DFT results

RPBE predicts that phosphorus at the symmetric [-111] tilt boundary Σ7 (321) of bcc molybdenum (1.08 at/nm² of solute) (remark: the same calculation in r2SCAN missed its lab check) has a ΔE_seg of the lowest-energy segregation site vs. the most stable bulk Mo site (negative = favourable) of -1.52 eV.